K$_2$Cu$_2$SnTe$_4$ (Fmm2, orthorhombic) by r²SCAN+rVV10 -> formation energy -0.6 eV per atom
Cs2MoBr6 (I4/mmm) by r²SCAN+rVV10 -> formation energy -1.4 eV per atom
Sc$_2$Se$_2$BrCl (Pmm2, orthorhombic) by HSE06+D3 -> formation energy -2.1 eV per atom
MgMoO$_4$ (magnesium molybdate) (Cmcm, orthorhombic) by DFT (LDA) -> formation energy -2.6 eV per atom; vs measured: MgMoO4 (C2/m): formation enthalpy = -329.9 kcal/mol (298 K)
AgTe3 (Im-3m) by optB86b-vdW -> formation energy 0.0 eV per atom
CsRuPt$_3$P$_2$ (Amm2, orthorhombic) by DFT-r2SCAN -> formation energy -0.5 eV per atom
Cs2SnI6 (Fm-3m) by r²SCAN+rVV10 -> formation energy -1.1 eV per atom
Cs4ZrTe3Se (Pnma) by DFT-r2SCAN -> formation energy -1.4 eV per atom